At the LAK level, tetragonal CdPt5P (space group P4/mmm) (after r2SCAN structural relaxation) shows a Sharvin conductance per unit area through the (001) plane of 0.437 ×10¹⁵ S/m², a Sharvin conductance per unit area through the (100) plane of 0.467 ×10¹⁵ S/m², a Sharvin conductance per unit area through the (110) plane of 0.465 ×10¹⁵ S/m², a Sharvin conductance per unit area through the (101) plane of 0.474 ×10¹⁵ S/m² and a Sharvin conductance per unit area through the (111) plane of 0.477 ×10¹⁵ S/m².
According to LAK, Pd5Al3 (space group Pbam) (r2SCAN structure, axes c < a < b) has a Sharvin conductance per unit area through the (001) plane of 0.471 ×10¹⁵ S/m², a Sharvin conductance per unit area through the (100) plane of 0.402 ×10¹⁵ S/m², a Sharvin conductance per unit area through the (010) plane of 0.424 ×10¹⁵ S/m², a Sharvin conductance per unit area through the (110) plane of 0.400 ×10¹⁵ S/m², a Sharvin conductance per unit area through the (101) plane of 0.439 ×10¹⁵ S/m² and a Sharvin conductance per unit area through the (011) plane of 0.473 ×10¹⁵ S/m².
At the DFT-r2SCAN level, tetragonal IrLaGe3 (space group I4mm) (after r2SCAN structural relaxation) shows a Sharvin conductance per unit area through the (001) plane of 0.379 ×10¹⁵ S/m², a Sharvin conductance per unit area through the (100) plane of 0.311 ×10¹⁵ S/m², a Sharvin conductance per unit area through the (110) plane of 0.306 ×10¹⁵ S/m², a Sharvin conductance per unit area through the (101) plane of 0.336 ×10¹⁵ S/m² and a Sharvin conductance per unit area through the (111) plane of 0.317 ×10¹⁵ S/m².
According to RPBE, orthorhombic Al3Ni5 (space group Cmmm) (a < b setting) (remark: not checked against measurements) has a Sharvin conductance per unit area through the (111) plane of 0.602 ×10¹⁵ S/m² and an average Sharvin conductance per unit area over all plane orientations of 0.580 ×10¹⁵ S/m².
According to DFT-PBEsol, ScCuSi (space group Pnma) (r2SCAN structure, axes b < a < c) has a Sharvin conductance per unit area through the (001) plane of 0.280 ×10¹⁵ S/m², a Sharvin conductance per unit area through the (100) plane of 0.181 ×10¹⁵ S/m², a Sharvin conductance per unit area through the (010) plane of 0.277 ×10¹⁵ S/m², a Sharvin conductance per unit area through the (110) plane of 0.259 ×10¹⁵ S/m², a Sharvin conductance per unit area through the (101) plane of 0.240 ×10¹⁵ S/m² and a Sharvin conductance per unit area through the (011) plane of 0.273 ×10¹⁵ S/m².
According to r2SCAN with spin–orbit coupling, hexagonal PbPdLa (space group P-62m) (after r2SCAN structural relaxation) has a Sharvin conductance per unit area through the (0001) plane of 0.242 ×10¹⁵ S/m², a Sharvin conductance per unit area through the (10-10) plane of 0.134 ×10¹⁵ S/m², a Sharvin conductance per unit area through the (11-20) plane of 0.135 ×10¹⁵ S/m² and a Sharvin conductance per unit area through the (10-11) plane of 0.229 ×10¹⁵ S/m².
At the TASK level, tetragonal Mg (space group I4/mmm) (remark: not checked against measurements; the lattice has imaginary phonons at 295 K in one or more functionals) shows a Sharvin conductance per unit area through the (001) plane of 0.786 ×10¹⁵ S/m², a Sharvin conductance per unit area through the (100) plane of 0.782 ×10¹⁵ S/m², a Sharvin conductance per unit area through the (110) plane of 0.787 ×10¹⁵ S/m², a Sharvin conductance per unit area through the (101) plane of 0.783 ×10¹⁵ S/m², a Sharvin conductance per unit area through the (111) plane of 0.784 ×10¹⁵ S/m² and an average Sharvin conductance per unit area over all plane orientations of 0.782 ×10¹⁵ S/m².
At the DFT-PBEsol level, AlB2-type ScB2 (space group P6/mmm) (after r2SCAN structural relaxation) shows a Sharvin conductance per unit area through the (0001) plane of 0.689 ×10¹⁵ S/m², a Sharvin conductance per unit area through the (10-10) plane of 0.785 ×10¹⁵ S/m², a Sharvin conductance per unit area through the (11-20) plane of 0.781 ×10¹⁵ S/m² and a Sharvin conductance per unit area through the (10-11) plane of 0.767 ×10¹⁵ S/m².
According to r2SCAN with spin–orbit coupling, hexagonal AlNiZr (space group P-62m) (after r2SCAN structural relaxation) has a Sharvin conductance per unit area through the (0001) plane of 0.574 ×10¹⁵ S/m², a Sharvin conductance per unit area through the (10-10) plane of 0.122 ×10¹⁵ S/m², a Sharvin conductance per unit area through the (11-20) plane of 0.122 ×10¹⁵ S/m² and a Sharvin conductance per unit area through the (10-11) plane of 0.500 ×10¹⁵ S/m².
According to DFT-PBEsol, C14 Laves phase Na2Ba (space group P63/mmc) (r2SCAN structure) (remark: a lower, magnetic state may exist) has a Sharvin conductance per unit area through the (0001) plane of 0.160 ×10¹⁵ S/m², a Sharvin conductance per unit area through the (10-10) plane of 0.188 ×10¹⁵ S/m², a Sharvin conductance per unit area through the (11-20) plane of 0.193 ×10¹⁵ S/m² and a Sharvin conductance per unit area through the (10-11) plane of 0.191 ×10¹⁵ S/m².
According to LAK, YCu2Si2 (space group I4/mmm) (remark: not checked against measurements) has a Sharvin conductance per unit area through the (001) plane of 0.463 ×10¹⁵ S/m², a Sharvin conductance per unit area through the (100) plane of 0.451 ×10¹⁵ S/m², a Sharvin conductance per unit area through the (110) plane of 0.425 ×10¹⁵ S/m², a Sharvin conductance per unit area through the (101) plane of 0.457 ×10¹⁵ S/m², a Sharvin conductance per unit area through the (111) plane of 0.432 ×10¹⁵ S/m² and an average Sharvin conductance per unit area over all plane orientations of 0.456 ×10¹⁵ S/m².
According to DFT-r2SCAN, orthorhombic TlNa2 (space group C222_1) (relaxed using the r2SCAN functional, a the shortest axis and b the longest) (remark: its Fermi surface is small, so slight doping could change this greatly) has a Sharvin conductance per unit area through the (111) plane of 0.0472 ×10¹⁵ S/m².
According to DFT-HSE06, cubic ordered Mg0.5Zn0.5Ag (space group Fm-3m) (after r2SCAN structural relaxation) has a Sharvin conductance per unit area through the (001) plane of 0.853 ×10¹⁵ S/m², a Sharvin conductance per unit area through the (110) plane of 0.838 ×10¹⁵ S/m² and a Sharvin conductance per unit area through the (111) plane of 0.879 ×10¹⁵ S/m².
According to DFT-r2SCAN, hexagonal PdMgY (space group P-62m) (after r2SCAN structural relaxation) has a Sharvin conductance per unit area through the (0001) plane of 0.589 ×10¹⁵ S/m², a Sharvin conductance per unit area through the (10-10) plane of 0.341 ×10¹⁵ S/m², a Sharvin conductance per unit area through the (11-20) plane of 0.341 ×10¹⁵ S/m² and a Sharvin conductance per unit area through the (10-11) plane of 0.557 ×10¹⁵ S/m².
At the DFT-r2SCAN level, hexagonal Rh3YB2 (space group P6/mmm) (after r2SCAN structural relaxation) shows a Sharvin conductance per unit area through the (0001) plane of 0.976 ×10¹⁵ S/m², a Sharvin conductance per unit area through the (10-10) plane of 0.336 ×10¹⁵ S/m², a Sharvin conductance per unit area through the (11-20) plane of 0.339 ×10¹⁵ S/m² and a Sharvin conductance per unit area through the (10-11) plane of 0.835 ×10¹⁵ S/m².
According to DFT-PBEsol, θ-Ga2Cu (remark: not checked against measurements) has a Sharvin conductance per unit area through the (001) plane of 0.651 ×10¹⁵ S/m², a Sharvin conductance per unit area through the (100) plane of 0.800 ×10¹⁵ S/m², a Sharvin conductance per unit area through the (110) plane of 0.833 ×10¹⁵ S/m², a Sharvin conductance per unit area through the (101) plane of 0.780 ×10¹⁵ S/m², a Sharvin conductance per unit area through the (111) plane of 0.829 ×10¹⁵ S/m² and an average Sharvin conductance per unit area over all plane orientations of 0.777 ×10¹⁵ S/m².